When rhombohedral RhLa2(11-20) (space group R-3m) (d_slab = 8.5 Å) is calculated with HSE, the electron work function is 2.91 eV.
When the (11-20) surface of Cr3N (space group P6322) (11.5 Å film) is calculated with HSE12s, the computed energy band gap is 0.00 eV.
We ran r²SCAN on rhombohedral CoRuTa2Si2 (space group R-3m) and found that its density of states within about 0.4 eV of the Fermi energy is 0.650 states/eV per atom.
We ran WC on Se substituting for C in C (space group Fd-3m) (1 in 54) (remark: doubtful) and found that its reflectance at 589 nm is 4.657 %, its optical constant n at 589 nm is 1.348, its k at 589 nm is 0.377, its optical constant n at 193 nm is 2.995 and its k at 193 nm is 0.516.
When a film with its surfaces parallel to the (10-10) planes of MnSc6As2 (roughly 12 angstroms thick, using the ordered phase's crystallographic axes) is calculated with GGA-PBEsol, the lattice parameter along the a axis is 3.823 Å, the unit-cell edge length b is 7.212 Å, the nearest-neighbor distance averaged over all atoms is 2.689 Å and the vertical height h between the lowest and highest atoms is 10.82 Å.
When the point defect Zn_Cd in tetragonal CdBa2H6 (space group I4/mmm) (1 in every 5 substituted) is calculated with GGA-PBEsol, the computed largest E_g near the Fermi energy is 1.187 eV and the computed occupied-unoccupied gap is 1.187 eV.
When orthorhombic AlGaMn (space group Amm2) is calculated with r²SCAN, the density of states within about 0.4 eV of the Fermi energy is 0.436 states/eV per atom, the spin polarisation in the vicinity of the Fermi level is -18.16 % and the largest on-site spin moment is 2.370 μ_B.
When tetragonal Al4CoRu3(100) (space group I4/mmm) (d_slab = 4.2 Å) is calculated with GGA-PBEsol, the density of states within about 0.2 eV of the Fermi energy is 1.237 states/eV per atom, the spin polarisation in the vicinity of the Fermi level is -33.07 % and the largest on-site spin moment is 1.271 μ_B.
We ran PET-OMat-S+D3(BJ) (machine-learned potential) on tetragonal GaSi2P (space group I-42d) and found that its volume is 19.7 A^3/atom.
When ZnAlGaSe4 (space group Imma) is calculated with vdW-DF, the ZnGa2Se4–ZnAl2Se4 mixing energy (Fd-3m endmembers as reference) is 2.61 meV per atom.
We ran MVS on monoclinic InPtF6 (space group C2/m) (remark: doubtful: the average over energy may be far from the value at the Fermi level itself, and can even change the other way) and found that its density of states within about 0.2 eV of the Fermi energy is 0.639 states/eV per atom.
We ran GGA-PBEsol on tetragonal Pd8Pt (space group I4/mmm) and found that its density of states within about 0.4 eV of the Fermi energy is 1.698 states/eV per atom.
We ran GGA-PBEsol on rhombohedral Ir2La3 (space group R-3) and found that its density of states within about 0.4 eV of the Fermi energy is 0.796 states/eV per atom.
We ran r²SCAN on the (100) surface of NbPd (space group C2/m) (18.1 Å film) and found that its E_surf is 1.93 J/m^2.
When tetragonal Sc5GeTe4(100) (space group I4/m) (d_slab = 13.7 Å) is calculated with GGA-PBEsol, the electron work function is 3.32 eV.
When Ag2In3Sn2 (space group C2/m) is calculated with DFT-LDA (remark: doubtful: it includes the strain energy of another functional's geometry), the formation energy is 0.09 eV per atom.